Computed values

| Compound | Symmetry | Functional | Calculated band-gap energy [eV] |
|---|---|---|---|
| monoclinic MnTiS4 | P2/m | HSE06 | 0.48 |
| triclinic Ca4H5Si3B5O20 | P1 | HSE06 | 7.45 |